Computed values

At the HSE06 level, Zr2CoNi in P21/m, #11 (at 8 GPa) shows a mean density of states in a window of roughly ±0.2 eV centred on E_F of 0.591 states/eV per atom.